Simulation summary

Na2PtI6 (R-3), sheet, 2 layers by LDA → EA 5.3 eV
Hf2TiN(010) surface (Immm), 6.1 Å slab by r2SCAN → computed energy band gap 0.0 eV
Ru3Al2B2 (Cmmm), Ga substituting for Al (GaAl), on 1 of 10 sublattice sites by r²SCAN+SOC → density of states within about 0.4 eV of the Fermi energy 0.391 states/eV per atom
ZrTeS4, Sb substituting for S (SbS) (next to 2 Te and 1 Zr) in a sheet, on 1 of 48 sublattice sites by LDA (remark: doubtful: the cells may differ in a second way, such as a distortion that only some of them made, so their differences needn't come from the stated change) → EA 6.1 eV
TiFe3Al2 (P4/mmm) by OFR2 → magnetic moment per atom 0.2 Bohr magnetons per atom
Pd12In3Sn (P4/mmm) by r2SCAN → density of states within about 0.4 eV of the Fermi energy 0.669 states/eV per atom
Sn4ZrGeS12 (C2/m) by vdW-DF → density of states within about 0.4 eV of the Fermi energy 0.209 states/eV per atom
RhAuCu2 (P4/mmm) by PET-OMAD-S (machine-learned potential) → elastic constant C44 82.33 GPa, νH 0.345, polycrystalline longitudinal sound velocity 4.404 km/s, transverse sound velocity vt of the polycrystalline aggregate 2.142 km/s, Debye temperature from elastic wave velocities 302.1 K
Zn2ZrTiSn2O10 (Cm) by rigid-ion Morse (force field) → VRH shear modulus G 72.37 GPa, VRH Young's modulus 187.5 GPa, ω_max(Γ) of the simulation cell 1021 cm⁻¹, ΔH_mix relative to Zn2ZrTi3O10 (Cm) and Zn2ZrSn3O10 (Cm) 4.582 meV/atom, νH 0.295, polycrystalline longitudinal sound velocity 6.782 km/s
ScMnSi, (100)-oriented film, about 8 Å thick, orientation given in the ordered crystal's axes, with vanadium in place of the outermost manganese by r2SCAN (remark: doubtful) → work function 4.0 eV
IrPd3Ge2Si2 (Pm) by HSE06 → density of states within about 0.4 eV of the Fermi energy 0.196 states/eV per atom
Ni3Cu (C2/m), Zn substituting for Cu (ZnCu), on 1 of 9 sublattice sites by PBEsol → density of states within about 0.4 eV of the Fermi energy 1.274 states/eV per atom, spin polarization around the Fermi energy -53.91 %, largest single-site spin moment (m_max) 0.662 μ_B
CrIr2 (P-62m), neutral Ir vacancy (VIr) (12-fold site), cell size N_atoms = 27 by HSE06 → density of states within about 0.4 eV of the Fermi energy 0.678 states/eV per atom
normal spinel MgAl2O4, Mo substituting for Al (MoAl), on 1 of 16 sublattice sites by PBEsol (remark: doubtful: two programs disagree under PBEsol) → largest single-site spin moment (m_max) 1.827 μ_B
Ag2CuTiS4 (I-42m), neutral Ti vacancy (VTi), 40-atom cell, μi = μi(pure element) by HSE06 (remark: doubtful: it includes the strain energy of another functional's geometry) → defect formation enthalpy ΔHf 7.9 eV
CdHg2Zn2Te5(100) surface (C2), 5.0 Å slab by PBEsol → valence band maximum below the vacuum level 5.1 eV
SrP4 (P-1), Ca substituting for Sr (CaSr), on 1 of 6 sublattice sites by LDA (remark: doubtful: it includes the strain energy of another functional's geometry) → ΔE_sub -0.1 eV
Nb4Rh(11-20) surface (R-3m), 9.1 Å slab by HISS → computed energy band gap 0.0 eV
Cs2SrMgBi2 (P-4m2), neutral Cs vacancy (VCs), 24-atom cell, μi = μi(pure element) by MACE-MPA-0+D3(BJ) (machine-learned potential) → defect formation enthalpy ΔHf 1.6 eV
PtPd12Bi3 (P4/mmm), neutral Pd vacancy (VPd) (site 3 of 5), cell size N_atoms = 32 by WC → density of states within about 0.4 eV of the Fermi energy 0.777 states/eV per atom
CoNiZn2(110) surface (Fm-3m), 4.0 Å slab by vdW-DF2 (remark: doubtful: it includes the strain energy of another functional's geometry) → specific surface energy 1.3 J m-2
Ti3NbGe8 (C222), Hf substituting for Ti (site 2 of 2), 1 in 6 by PBEsol → ΔE_sub 0.0 eV
Sn5Ge3Si4 (Pm), In substituting for Sn (InSn) (site 5 of 5), on 1 of 10 sublattice sites by LDA → density of states within about 0.4 eV of the Fermi energy 0.140 states/eV per atom
HfGeS (P4/nmm), Al substituting for Ge (AlGe), on 1 of 8 sublattice sites by HSE06 → computed E_gap (HOMO-LUMO) 0.000 eV